DFT results

r²SCAN gives KCu2VS4 (Ama2) a magnetic moment of 0.00 μB/atom.
r2SCAN+rVV10 gives Ca3Ga2P4 (C2/c, #15) a magnetic moment of 0.00 μB/atom.